DFT results

Q: What does r2SCAN give for a sheet of Bi2Te2S in R3m (1 layer) (remark: doubtful)?
A: The ionization energy is 5.48 eV.

Q: What does PBE0@PBE give for GeSi$_3$O$_8$ in C2?
A: The calculated maximum gap around the Fermi energy is 7.515 eV and the calculated energy separation between the highest filled and lowest empty states is 7.515 eV.

Q: What does PBEsol give for the In$_2$AlPAs$_2$ (010) surface in Imm2 (6.2 Å slab)?
A: The surface energy γ is 0.65 J/m².

Q: What does PET-MAD-S 1.6 (machine-learned potential) give for PtNiGe2 in Pmn21?
A: The average volume per atom is 15.0 Å3/atom.

Q: What does r2SCAN give for RuCuAl in F-43m?
A: The a-axis length is 5.629 Å, the ρ is 7.135 g/cm3, the mean nearest-neighbour distance is 2.437 Å and the minimum distance between any two atoms is 2.437 Å.

Task: estimate the r2SCAN result for the (010) surface of TaNbN2 in Pmm2 (4.4 Å film).
Answer: surface energy γ 3.36 J/m²

Q: What does PW91 give for AgCuAl$_2$ in Imm2?
A: The isotropic aggregate V$_S$ is 2.483 km s⁻¹ and the θ$_D$ from the mean sound velocity is 333.3 K.

Task: estimate the PBEsol result for InGa$_2$Al$_2$P$_5$ in Imm2.
Answer: lowest ω$_{opt}$(Γ) (< 0 if imaginary) 62.85 cm-1, mean high-frequency relative permittivity 9.740 and polarization-averaged long-wavelength refractive index 3.121

Q: What does PBEsol give for Ba2H3NO6 in P-62m?
A: The total (electronic + ionic) dielectric constant is 9.9.

Task: estimate the PBEsol result for TiV$_3$Al$_2$C$_2$ in P3m1.
Answer: lowest ω$_{opt}$(Γ) (< 0 if imaginary) 107.4 cm-1

Q: What does PBEsol give for the K2NiF4-type Sr$_2$VO$_4$ (001) surface (6.3 Å slab)?
A: The surface energy γ is 0.68 J/m².

Task: estimate the PBE result for the (001) surface of orthorhombic MnP in Pnma (11.7 Å film).
Answer: DOS near E$_F$ (about ±0.2 eV) 0.549 states/eV per atom, spin polarisation near the Fermi level -35.23 % and maximum local spin moment 2.266 μ_B

Task: estimate the PBEsol+D3(BJ) result for In$_2$GaAl$_2$As$_5$ in R3m.
Answer: electron effective mass 0.04 mₑ

Q: What does HSE06@PBE give for the Mg$_2$Zn$_4$S$_3$Te$_3$ (010) surface in Cm (6.2 Å slab)?
A: The calculated direct gap E$_g$,dir is 3.391 eV.

Task: estimate the PBEsol result for N at the O position (NO) in Sr$_2$Cu$_3$O$_4$Br$_2$ in I4/mmm (x_N = 25%).
Answer: a-axis length 5.423 Å, cell parameter along the c axis 13.51 Å, average distance from the dopant site to its 3 nearest neighbors 1.843 Å and atomic volume change ΔΩ/Ω$_0$ 0.761 %

Q: What does rev-vdW-DF2 give for the AlGa$_2$As$_3$ (11-20) surface in P3m1 (10.0 Å slab)?
A: The ionization energy is 5.21 eV.

Q: What does vdW-DF-cx give for Zn$_4$SnSiO$_8$ in F-43m?
A: The average volume per atom is 10.8 Å3/atom.

Q: What does PBEsol give for the CsCl-type SiRu (110) surface (6.2 Å slab)?
A: The surface energy γ is 1.99 J/m².

Q: What does r2SCAN give for the Li$_3$Cl$_2$I (110) surface in I4/mmm (11.0 Å slab)?
A: The ionization energy is 6.64 eV.

Task: estimate the r²SCAN0 result for Ni$_3$Cl$_5$Br in Cm.
Answer: maximum local spin moment 1.695 μ_B

Q: What does PBE give for the orthorhombic LiInSe$_2$ (010) surface (4.3 Å slab)?
A: The mean nearest-neighbour distance is 2.503 Å, the distance between the top and bottom atomic planes of the slab is 2.755 Å and the minimum distance between any two atoms is 2.468 Å.

Task: estimate the SevenNet-0+D3(BJ) (machine-learned potential) result for Br substituting for Se (next to 4 Zn) in CdZn3Se4 in Pmm2 (under +1.2% of biaxial strain in the (100) plane ({110} on the underlying cubic axes), 1 in 16).
Answer: substitution energy -0.23 eV

Task: estimate the PBE result for Ge11Si in P3m1.
Answer: calculated energy separation between the highest filled and lowest empty states 0.104 eV

As measured, In (I4/mmm) has a mean surface energy of 0.63 J/m² (generally measured just below melting point).
Q: What does PBE give for the In (10-11) surface in R-3m (5.8 Å slab)?
A: The surface energy γ is 0.31 J/m².